Formula  Symmetry  Case  Method  Result
Hf2NbS5Te  Cm  -1% uniaxial deformation along [100]  rev-vdW-DF2  near-Fermi-level density of states (DOS, window half-width ≈ 0.2 eV) 0.393 states/eV per atom; strain energy E_s 0.893 meV/atom; stress along the uniaxial loading direction (positive for tension) -1.223 GPa
ZrAg3 intermetallic  P4/nmm  -  DFT-LDA  near-Fermi-level density of states (DOS, window half-width ≈ 0.2 eV) 0.504 states/eV per atom
MgPt6Ga intermetallic  P4/mmm  -  DFT-LDA  near-Fermi-level density of states (DOS, window half-width ≈ 0.2 eV) 0.672 states/eV per atom
Ti6ZnGa intermetallic  Pm-3  -  r2SCAN meta-GGA  near-Fermi-level density of states (DOS, window half-width ≈ 0.2 eV) 0.751 states/eV per atom